Calculated properties

| compound | case | theory | remark | H-O distance at the transition state (a bond that the reaction forms) [Å] | O-Si distance at the transition state (a bond that the reaction forms) [Å] | O-H distance at the transition state (a bond that the reaction breaks) [Å] | O-Si distance at the transition state (a bond that the reaction breaks) [Å] | lower bound on the transition state's imaginary frequency [cm-1] |
|---|---|---|---|---|---|---|---|---|
| a-SiO2 with a surface OH coverage of 4.1 per nm² | reaction PhCOOH → C7H5O2* + H* (by O-H scission, opening one of the surface's Si-O bonds; PhCOOH = benzoic acid), 1.45 nm² of surface per supercell | r²SCAN+rVV10 | one patch of a glass that a learned potential made; the slab has a lower form | 1.52 | 1.98 | 1.02 | 1.74 | 74 |